Simulation summary

## hexagonal gallium(III) nitride, Al-for-Ga substitution neighboring a Mn-for-Ga substitution (Al_Ga–Mn_Ga), charge 0, spin 2, about Cs symmetry, nucleus: Ga with 4 N at 1.94 to 1.97 Å, 3.15 Å from the atom with the most spin, mean of 2 alike
DD-PBE0 on HSE06 geometries results
remark: the isotropic part lacks core polarization
isotropic ⁶⁹Ga hyperfine coupling a: 11.9 MHz
axial ⁶⁹Ga hyperfine coupling b (A∥ = a + 2b): 0.75 MHz

## ZB gallium(III) arsenide, Ga antisite on the As site neighboring a Ga antisite on the As site (Ga_As–Ga_As), charge 0, spin 1, about Cs symmetry, nucleus: Ga with 4 Ga at 2.40 to 2.57 Å, part of the defect and with the most spin, mean of 2 alike
r²SCAN on HSE06 geometries results
remark: the ground state is unsure; the isotropic part lacks core polarization; in a test radical the isotropic part was over 25% off the all-electron value
isotropic ⁶⁹Ga hyperfine coupling a: -60.3 MHz
axial ⁶⁹Ga hyperfine coupling b (A∥ = a + 2b): 39.1 MHz

## β-gallium(III) oxide (#12), Be-for-Ga substitution neighboring a Mg-for-Ga substitution (Be_Ga–Mg_Ga), charge -1, spin 1/2, on the Ga site with 4 O at a mean 1.84 Å and the Ga site with 6 O at a mean 2.00 Å, about C1 symmetry, nucleus: Ga with 4 O at 1.83 to 1.86 Å, 3.53 Å from the atom with the most spin
PBEsol on HSE06 geometries results
remark: the isotropic part lacks core polarization
isotropic ⁶⁹Ga hyperfine coupling a: -16.6 MHz
axial ⁶⁹Ga hyperfine coupling b (A∥ = a + 2b): 0.58 MHz